Computed values

amorphous Ga-Zn oxide (Ga:Zn = 1:2), Zn atom (bonded to 5 O at 1.95 to 2.37 Å), defect-free, quenched sample 5 | HSE06 on r2SCAN geometries (remark: such values missed their lab check; a learned potential made the glass) | quadrupole coupling C_Q of ⁶⁷Zn: 34.3 MHz
amorphous Ga-Zn oxide (Ga:Zn = 2:1), O atom (bonded to 2 Ga and 1 Zn; 2.79 Å from the defect) at an O vacancy holding one H (charge +1; as H on metal; the missing O was bonded to 2 Ga and 2 Zn; nearest metals Ga at 1.7 Å, Ga at 2.2 Å, Zn at 2.5 Å, Zn at 2.5 Å and Zn at 2.9 Å) | r²SCAN (remark: such values missed their lab check; a learned potential made the glass) | quadrupole coupling C_Q of ¹⁷O: 5.09 MHz | field-gradient asymmetry η: 0.28
a-InGaZnO4 terminated by OH at an areal density of 6.9 nm⁻², band of the O-H stretch of OH bonded to Ga (one mode per cell) at the reacting site before the step O-ZrCl3* + H2O → O-ZrCl2(OH)* + HCl (earlier: ZrCl4 binds at O-H and loses Cl as HCl), computational cell 1.2 nm² in area | PBEsol (remark: such values missed their lab check in r2SCAN+rVV10; one small patch, and a learned potential made the glass; other bonds also changed, which the equation doesn't show) | harmonic wavenumber: 3703 cm-1
hydroxylated (1-102)-oriented α-Al2O3 slab with 4.1 singly coordinated and 4.1 bridging OH groups per nm², Hf atom (bonded to 4 Cl, and to 3 O of the surface) of intact adsorbed HfCl4, surface coverage 0.82 nm⁻² | PBEsol ΔSCF on r2SCAN+rVV10 geometries (remark: its lab check passed, but had no case like this; its calibration, in a metal, may not carry over; a bond of the surface opens; less sure for a transition metal in a compound) | core-level Hf 4f7/2 binding energy (from the vacuum level of the adsorbate-free surface, calibrated to one measured line): 21.60 eV
β-Ga2O3 (space group C2/m, #12), Ca at the Ga position, charge 0, spin 1/2, on the Ga site with 6 O at a mean 2.00 Å, about C1 symmetry, nucleus: Ga with 6 O at 1.93 to 2.08 Å, 3.51 Å from the atom with the most spin | r2SCAN on HSE06 geometries (remark: the isotropic part lacks core polarization; in a test radical the isotropic part was over 25% off the all-electron value) | isotropic ⁶⁹Ga hyperfine coupling a: -13.7 MHz | axial ⁶⁹Ga hyperfine coupling b (A∥ = a + 2b): 0.42 MHz
hydroxylated MgO(111) (13.1 bridging OH/nm²), O atom (bonded to Mo; accepting an H bond from O; one of 2 alike) of intact adsorbed MoO2Cl2, surface coverage 1.09 nm⁻² | PBEsol ΔSCF on r2SCAN+rVV10 geometries (remark: not checked against measurements; a bond of the surface opens; less sure, as electrons probably drifted into a level that the hole pulls down) | core-level O 1s binding-energy shift (relative to O bonded to Mo in gaseous MoO2Cl2): -4.14 eV
amorphous InGaZnO_x (In/Ga/Zn molar ratio 3/2/1), Ga atom (bonded to 4 O; 3.44 Å from the defect) at an O vacancy holding one H (charge +1; as H on metal; the missing O was bonded to 2 In and 2 Ga; nearest metals Ga at 1.8 Å, Ga at 2.1 Å, In at 2.5 Å, In at 2.6 Å and In at 3.6 Å) | r²SCAN (remark: not checked against measurements; a learned potential made the glass; without the cell's charged background, about 0.2 eV higher per unit of positive charge; with the core hole its sign may differ) | initial-state Ga 1s binding-energy shift (relative to its element's mean in the defect-free film): 0.29 eV | initial-state Ga 1s binding-energy shift (relative to the same atom without the defect): 0.06 eV
rhombohedral perovskite AlLaO3, interstitial Ni atom | DD-RSH-CAM (remark: a lower state may be missing; less sure for a partly filled d or f shell; r2SCAN misplaces the host's 4f levels; the host's gap may be too wide; this method missed its lab check) | transition level above valence band (+2/+1): 3.05 eV | transition level below conduction band (+2/+1): 3.36 eV
4H-SiC (space group P63mc), P on Si's site next to vanadium (V, which isn't a vacancy) on Si's site, 4H polytype, charge +1, spin 1/2, on the quasi-cubic site of Si and the quasi-cubic site of Si, about C1 symmetry, nucleus: Si with 4 C at 1.88 to 1.89 Å, 3.06 Å from the atom with the most spin | PBEsol on HSE06 geometries (remark: the isotropic part lacks core polarization) | isotropic ²⁹Si hyperfine coupling a: -40.2 MHz | axial ²⁹Si hyperfine coupling b (A∥ = a + 2b): -1.78 MHz
reaction AlH(N(CH3)2)* → Al(N(CH3)2)* + H* on Al/Cu-terminated η2-CuAl(001) (axes b < c < a) | rev-vdW-DF2 (remark: this method puts whole depositions too far uphill) | reaction energy (each species adsorbed separately): 0.25 eV
wurtzite ZnO (space group P63mc), F on O's site next to interstitial H, net spin 1 μB at charge +1 and 0 μB at charge 0 | HISS (remark: one charge is never the lowest (negative U); the pair isn't bound at some charges; one vibration describes it poorly; such values missed their lab check) | Huang Rhys factor (charge +1, from the geometry of charge 0): 53 | effective phonon energy (charge +1, along the +1/0 configuration coordinate): 26 meV | Huang Rhys factor (charge 0, from the geometry of charge +1): 68 | effective phonon energy (charge 0, along the +1/0 configuration coordinate): 22 meV
short-circuited SrVO3/PbZr0.5Ti0.5O3/SrVO3 (001) capacitor with a tetragonal P4mm film and SrO-terminated electrodes, 17 cation layers thick, (Zr,Ti)O2-terminated, ordered alloy, cubic perovskite SrVO3 electrodes strained to the film, abrupt single-domain model | r2SCAN+rVV10 (remark: not checked against measurements; sensitive to spin; carriers spilled into the film in r2SCAN+rVV10, so barriers and fields reflect a pinned band edge, not the interface) | out-of-plane electric field in the film (negative if it opposes the polarization): -5.9 MV/cm
amorphous InGaZnO_x (In/Ga/Zn molar ratio 2/1/3), Zn atom (bonded to 4 O; 3.13 Å from the defect) at an O vacancy holding two H (charge 0; as two H on metals; the missing O was bonded to 3 In and 1 Zn; nearest metals In at 2.0 Å, In at 2.1 Å, Zn at 2.5 Å, In at 2.6 Å and Zn at 3.2 Å) | HSE06 on r2SCAN geometries (remark: such values missed their lab check; a learned potential made the glass) | quadrupole coupling C_Q of ⁶⁷Zn: -14.1 MHz
hydroxylated (001) surface of monoclinic HfO2 with 7.6 bridging OH groups per nm², surface Hf atom (bonded to 6 O, and to O of the adsorbate; 1.1 Å below the adsorbate-free surface's top heavy atom) beside reacted hexafluoroacetylacetone (enol) (split into C5HF6O2 (on Hf) and H (on O)), surface coverage 0.95 nm⁻² | r2SCAN on r2SCAN+rVV10 geometries (remark: other products may be lower) | Bader charge of Hf (ground state): 2.69 e | Bader charge of Hf (with the core hole, counting its charge): 2.84 e
amorphous In-Ga oxide (In:Ga = 1:1), O atom (of a hydroxyl; neighbours Ga at 1.83 Å (which has 4 O), In at 2.16 Å (6 O), In at 2.26 Å (7 O); H at 1.110 Å; 1.11 Å from the defect) at interstitial H (charge +1; as a hydroxyl; nearest metals Ga at 2.4 Å, Ga at 2.5 Å, In at 2.6 Å, In at 2.6 Å and In at 2.7 Å), 1 eV broadening, energy scale calibrated to ZnO's measured peak | r2SCAN with a full core hole (remark: not checked against measurements; a learned potential made the glass) | peak cross-section of the O K-edge absorption (1st of 3 peaks): 1.02 Mb | peak cross-section of the O K-edge absorption (2nd of 3 peaks): 0.80 Mb | peak cross-section of the O K-edge absorption (3rd of 3 peaks): 1.39 Mb
ordered GeSe0.75S0.25 (space group P-1, #2), Cr at the Ge position, ordered alloy, 2i site coordinated by 1 S and 2 Se, average bond length 2.53 Å, elemental reservoirs | HSE06 (remark: a hybrid suits this metal reservoir poorly; not checked against measurements) | formation energy with Fermi level in mid gap: -0.80 eV | most stable charge with Fermi level in mid gap: 0.00 e | formation energy with Fermi level at valence band top (charge 0): -0.80 eV | formation energy with Fermi level at valence band top (charge -1): 0.54 eV
hafnon (HfSiO4), pair made of La at the Hf position and Ti at the Hf position, charge +1, spin 1, about C1 symmetry, nucleus: Ti with 7 O at 1.91 to 2.10 Å, part of the defect, 3.03 Å from the atom with the most spin | PBEsol on HSE06 geometries (remark: transition-metal guests' couplings missed their lab check) | isotropic ⁴⁷Ti hyperfine coupling a: -0.02 MHz | axial ⁴⁷Ti hyperfine coupling b (A∥ = a + 2b): 0.04 MHz
rhombohedral Bi2Se3, interstitial Co atom, growth conditions chosen to minimise the dopant's formation energy, Co chemical potential 0 eV referenced to the element | r2SCAN+rVV10 with HSE06 band edges (remark: a lower state may be missing; not checked against measurements) | formation energy with Fermi level at valence band top (charge +3): -0.02 eV | formation energy with Fermi level at valence band top (charge +2): -0.44 eV | formation energy with Fermi level at valence band top (charge +1): 0.15 eV | formation energy with Fermi level in mid gap: 0.37 eV
polar orthorhombic (Pca21) Hf0.5Zr0.5O2 with Sn on 6.25% of the cation sites, (111) film at -2% biaxial strain, one quasi-random Hf15Zr15Sn2O64 cell, uniform polarization reversal with oxygen crossing the cation planes, through Pbcm | r2SCAN+rVV10 | volume per cation site (at the transition state): 32.17 Å³ | computed band gap (at the transition state): 4.5 eV
substitutional N on an O site near the amorphous HfO2/amorphous InGaZn4O7 interface, 0.2 Å from interface 2 in a-InGaZn4O7, coordinated by 2 Hf and 1 Zn | HISS (remark: one site in one model; a metastable level in HSE06; the glass itself may hold the carrier; the same calculation in HSE06 missed its lab check) | transition level above valence band of amorphous InGaZn4O7 (+2/+1): 2.62 eV
GaAs, pair made of O at the As position and Zn at the Ga position, most stable configuration of each charge state | HSE06 | lowest principal value of the elastic dipole (positive if it expands the crystal) (charge 0): -10.4 eV | middle principal value of the elastic dipole (positive if it expands the crystal) (charge 0): -10.4 eV | highest principal value of the elastic dipole (positive if it expands the crystal) (charge 0): -1.4 eV
amorphous InGaZnO_x (In/Ga/Zn molar ratio 1/4/1), O atom (bonded to 2 In, 1 Ga and 1 Zn at 1.83 to 2.28 Å), sample 7, generated by quenching, no defect introduced | r²SCAN (remark: such values missed their lab check; a learned potential made the glass) | quadrupole coupling C_Q of ¹⁷O: -3.28 MHz | field-gradient asymmetry η: 0.76
gas-phase formation of B(NH2)3 and HCl from BCl(NH2)2 and NH3 by protonolysis | PBE0-D3(BJ)//ωB97X-D3(BJ) | reaction enthalpy at 298 K: 17.7 kJ/mol
a C vacancy near the interface of SiO2 on 4H-SiC(1-100), 2.0 Å into the 4H-SiC from interface 1, at a site bonded to 4 Si, Fermi level at the VBM of 4H-SiC, against graphite | HISS (remark: one site in one model; the defect moves or rebonds away from this site; includes a wider rearrangement of the stack; not checked against measurements) | formation energy (charge +2): 0.82 eV